First-principles data

compound	symmetry	case	method	remark	result
CuAl$_3$	P$\bar{3}$m1	point defect Ga$_{Al}$ (next to 9 Al and 3 Cu), 1 in every 27 substituted	PBEsol	-	lattice constant a 2.796 Å; cell parameter along the c axis 8.721 Å; mean dopant-site bond length (CN = 12) 2.764 Å; change in cell volume per atom -0.025 %
NbWS$_4$	-	point defect P$_{S}$ (next to 1 Nb and 2 W) in a sheet, dopant: P, 12.5%	PBEsol	doubtful	work function φ 5.88 eV
Ta$_3$SbN$_4$O$_4$	Cm	-	r²SCAN	-	V/N 13.6 Å3/atom
BiAs	C2/m	(100) face, 14.4 Å slab	PBE	doubtful: it includes the strain energy of another functional's geometry	E$_{surf}$ 0.12 J/m2
ThFe$_4$Al$_8$	C2/m	neutral point defect Fe$_{Al}$ (14-fold site), supercell size: 26 atoms	r²SCAN	-	density of electronic states g(E) within roughly 0.4 eV on either side of the Fermi level 0.508 states/eV per atom; spin polarization near the Fermi level -36.14 %; total magnetic moment per cell 17.76 μ_B; largest local spin magnetic moment μ$_{spin}$ 2.856 μ_B
anti-bixbyite Mg$_3$P$_2$	-	point defect As$_{P}$ (site 1 of 2), 1 in every 16 substituted	LDA	-	lattice constant a 11.91 Å; mean dopant-site bond length (CN = 6) 2.609 Å; change in cell volume per atom 0.549 %
SnGe2SSe2	P3m1	neutral Se-on-S antisite, 24-atom cell, from the pure elements	LDA	-	formation energy E$_f$ 0.26 eV
Si4C3Ge	Cm	(010) surface, 4.8 Å film	revPBE	-	work function φ 4.80 eV
InSbTe2Se	-	sheet	r²SCAN	doubtful	CBM depth below vacuum 4.22 eV
MnFeNi$_2$	I$\bar{4}$m2	-	PET-OMat-S (machine-learned potential)	not the ground state; without LO-TO splitting	highest Γ-point phonon frequency 264 cm⁻¹
ordered W$_{0.5}$Mo$_{0.5}$N	P6$_3$/mmc	-	LDA	-	density of electronic states g(E) within roughly 0.4 eV on either side of the Fermi level 0.391 states/eV per atom
Nb$_2$CN	P3m1	-	PBE	-	density of electronic states g(E) within roughly 0.4 eV on either side of the Fermi level 0.405 states/eV per atom